Computed values

Task: estimate the r²SCAN result for hexagonal divanadium nitride.
Answer: ρ_ph(300 K) along the best-conducting direction (r2SCAN, SOC-corrected where applicable) 30.49 micro-ohm cm

Q: What does Boltzmann equation in r2SCAN+rVV10, with Zn's mass set to 24.3 give for SrZn2P2 (P-3m1, No. 164) (temperature: 300, mass of: Zn, mass: 24.3)?
A: The wave-like tunneling fraction of the lattice thermal conductivity at 300 K from the Boltzmann transport equation in r2SCAN with the mass of one element altered is 1.62 %, the four-phonon contribution to the total scattering rate of heat-carrying phonons at 300 K with one element's mass modified (BTE, r2SCAN) is 5.2 %, the phonon mean free path at 50% cumulative lattice thermal conductivity at 300 K (BTE, r2SCAN, one element's mass changed) is 51.2 nm, the lattice thermal conductivity along the a axis at 300 K from the Boltzmann transport equation in r2SCAN with the atomic mass of one element changed is 9.48 W/m-K, the b-direction κ_ph at 300 K from the Peierls–Boltzmann equation at the r²SCAN level, with one element assigned a different atomic mass is 9.48 W/m-K and the c-axis lattice thermal conductivity at 300 K from the Boltzmann transport equation in r2SCAN with the atomic mass of one element altered is 6.76 W/m-K.

Task: estimate the r²SCAN result for NiCu3 (Cmmm, No. 65).
Answer: middle principal plasma frequency normalised by the highest 1, solar absorptance α_s (flat surface) 26 %, light transmittance τ_v of a layer of thickness 200 nm under daylight illumination 0.00 %, plasmonic figure of merit −ε′/ε″ at 555 nm 0.85, spectral reflectance at 555 nm 67 % and reflectance contrast between polarisations at 555 nm 0 points

Task: estimate the r2SCAN, harmonic result for CdSnGeAsP (P1, No. 1) (element: Cd).
Answer: lowest Γ-point optical phonon frequency (r2SCAN, negative if imaginary) 39 cm-1, ω_max(Γ) (r2SCAN, no LO-TO splitting) 325 cm-1, maximum phonon energy ħω_max (r²SCAN) 329 cm-1, first moment of the normalized r2SCAN phonon density of states 161 cm-1, upper edge divided by lower edge of the lowest-frequency gap in the r2SCAN phonon spectrum (set to 1 without a gap) 1.09 and zero-point vibrational energy (ZPVE) from the r2SCAN meta-GGA 29.9 meV atom⁻¹